We ran RPBE on a hollow-site C adatom dangling bond backed by three Si near the SiO2/4H-SiC interface on the polar faces (model 3) (0.5 Å into the amorphous SiO2 from interface 1, the Si face, (0001), of 4H-SiC against SiO2, total charge 0, reaction: C• + H2 → C-H + H) (remark: one path at one site in one model; no saddle lies above both ends; the same calculation in HSE06 missed its lab check) and found that its relative energy of the transition state (zero: separated neutral dangling bond and H2 gas molecule) is 0.74 eV.